{"compound": "K2SnF6·H2O", "space_group": "Fddd", "method": "hybrid DFT (HSE06)", "theoretical minimum direct band gap [eV]": 6.47, "theoretical band gap with SOC [eV]": 6.48, "theoretical SOC-corrected minimum direct gap [eV]": 6.48}
{"compound": "Y3CuSiS7", "space_group": "P63", "method": "hybrid DFT (HSE06)", "theoretical minimum direct band gap [eV]": 2.96, "theoretical band gap with SOC [eV]": 2.72}
{"compound": "CaHoCuSe2S", "space_group": "Cmcm", "method": "hybrid DFT (HSE06)", "remark": "4f levels left out", "theoretical minimum direct band gap [eV]": 2.27}
{"compound": "Na3Nd2PmTe6", "space_group": "C2/m", "method": "hybrid DFT (HSE06)", "remark": "4f levels left out", "theoretical minimum direct band gap [eV]": 2.27, "theoretical band gap with SOC [eV]": 1.42, "theoretical SOC-corrected minimum direct gap [eV]": 2.14}